We ran RPBE ΔSCF on r²SCAN+rVV10 geometries on a C atom (in C4H12NSi; bonded to 3 H and Si; one of 2 alike) of the adsorbed product of the step SiMe2(NMe2)2 → SiMe2(NMe2)* + NMe2* on pristine TiN(100) (surface coverage 0.86 nm⁻²) (remark: its lab check passed, but had no case like this; the product may have lower forms; the hole is probably overscreened in this small cell) and found that its carbon 1s electron binding energy below the Fermi level after calibration against a single experimental peak is 284.72 eV.